- a-InGaZnO (In:Ga:Zn = 1:3:2), Ga atom (bonded to 4 O; 3.18 Å from the defect) at an O vacancy (charge 0; the missing O was bonded to 2 In and 1 Ga; nearest metals In at 1.6 Å, Ga at 1.9 Å, In at 2.0 Å, Ga at 3.2 Å and Ga at 3.2 Å): DFT-r2SCAN (remark: not checked against measurements; a learned potential made the glass; with the core hole its sign may differ) initial-state Ga 1s core-level binding energy shift relative to the Ga average in the defect-free film -0.54 eV, Ga 1s binding energy shift in the initial-state approximation, relative to the same atom without the defect -0.02 eV
- bare Si(100) in the p(2×2) buckled-dimer reconstruction, O atom (bonded to C, and to Si of the surface; O-C 1.31 Å, O-surface Si 1.83 Å) of intact adsorbed Mo(CO)6, 0.85 nm⁻² coverage: PBEsol ΔSCF on r²SCAN+rVV10 geometries (remark: its lab check passed, but had no case like this; at best metastable, as a reacted form is lower; less sure, as electrons probably drifted into a level that the hole pulls down) BE(O 1s) relative to E$_{vac}$ of the surface prior to adsorption (single-line experimental calibration) 537.27 eV
- gas-phase reaction of CuI with SiH$_3$ to give atomic copper and SiH$_3$I: CCSD(T)//ωB97X-D3(BJ) (remark: the same calculation in ωB97M-V missed its lab check on activation energies; the saddle lies below the separated products; its basis overbinds saddles with such heavy atoms, so the barrier is probably too low) activation enthalpy ΔH‡ at 298 K for the doublet pathway from isolated reactants -45.5 kJ/mol
- indium(III) arsenide (InAs), In-site Li, charge state -2: DFT-r2SCAN (remark: the host's gap nearly or wholly closes in this functional) Li–As stretching force constant for the 4 nearest As neighbors 2.5 eV/Å²
- 2H-WSe2 [P63/mmc], interstitial Na: DD-RSH-CAM (remark: a lower state may be missing; this method missed its lab check) highest stable defect charge state 1 e, lowest stable charge state q 0.00 e
- β-ZrF4(-111), reaction Zr(hfac)3* + F* → Zr vacancy + ZrF(hfac)3(g) at a top Zr atom (originally bonded to 6 F), 1.80 nm² cell: RPBE//r²SCAN+rVV10 (remark: not checked against measurements; a state may be metastable) energy required for desorption of the etch product -1.26 eV
- MoF$_6$ adsorbed on the bare (0001) facet of Ti, coverage 0.84 per nm², reacted: split into MoF2 (on Ti) and 4 × F (on Ti), 4 Mo-F bonds opened: r²SCAN+rVV10 (remark: this method missed its lab check; the slab's magnetism is unchecked; the slab's magnetism is probably much exaggerated; other products may be lower) energy change on reactive adsorption of the gas-phase molecule (negative if exothermic) -13.11 eV
- amorphous Si3N4 with 4.3 NH2 and 4.3 NH per nm², reaction MoOF4 → MoOF3* + F* at a full inhibitor layer of acetic acid (bound by AcOH + NH2* → C2H3O2* + NH3; 4.3 per nm²), less one molecule per cell,, 1.16 nm² cell, gas at 10 Pa: transition-state theory on HSE06-D3(BJ)//r²SCAN+rVV10 (remark: not checked against measurements; from a constrained structure, not a true saddle; its edge-sharing tetrahedra may be unusually reactive; one patch of a glass that a learned potential made; other bonds change too; the product can fall back, so it assumes a further step that takes 1 s; the slab has a lower form; the true top may be higher; with estimated vibrations) log10(r$_{net}$ / s⁻¹) per site at 250 °C, competing reactions neglected 0.7, log10(r$_{net}$ / s⁻¹) per site at 400 °C, competing reactions neglected -1.9, log10(r$_{net}$ / s⁻¹) per site at 550 °C, competing reactions neglected -3.8
- a-InGaZnO (In:Ga:Zn = 5:1:3), O atom (bonded to 3 In; 2.97 Å from the defect) at an O vacancy holding two H (charge 0; as two H on metals; the missing O was bonded to 3 In and 1 Zn; nearest metals In at 2.0 Å, In at 2.5 Å, Zn at 2.5 Å, In at 2.7 Å and In at 2.8 Å): DFT-r2SCAN (remark: such values missed their lab check; a learned potential made the glass; includes a lasting rearrangement of the glass) ¹⁷O quadrupole coupling constant (C_Q) 4.61 MHz, asymmetry parameter η of the electric field gradient tensor 0.41
- an O vacancy near the interface of amorphous Al2O3 on amorphous InGa3Zn2O8, 1.7 Å into the amorphous InGa3Zn2O8 from interface 2, total charge 0, reaction: the O vacancy + H2 → 2 H on its cations: HISS + transition-state theory with a kT/h prefactor (remark: one path at one site in one model; an end point may not be fully relaxed; not checked against measurements) decadic logarithm of the forward rate constant in 1/s, corrected for zero-point energy, at 125 °C -1.1, decadic logarithm of the forward rate constant in 1/s, corrected for zero-point energy, at 400 °C 4.8, log10 of the ZPE-corrected reverse rate constant in s⁻¹ at 125 °C -4.2, log10 of the ZPE-corrected reverse rate constant in s⁻¹ at 400 °C 3.0
- H/Si$_{0.5}$Ge$_{0.5}$(100)-(2×1) with two H per dimer, one on each atom, C atom (in C5H9O2; bonded to H, O and 2 C) of reacted acetylacetone (enol) (turned into C5H9O2 (with H from the slab, on Si)), 0.82 nm⁻² coverage: HSE06 ΔSCF on r²SCAN+rVV10 geometries (remark: one random arrangement of the alloy; other products may be lower) BE(C 1s) relative to E$_{vac}$ of the surface prior to adsorption (single-line experimental calibration) 291.01 eV
- CH3N adsorbed on Ru(10-15): optB88-vdW//rev-vdW-DF2 (remark: the same calculation in rev-vdW-DF2 missed its lab check) E$_{form}$ (ref. CH$_4$(g), NH$_3$(g), H$_2$(g)) -0.01 eV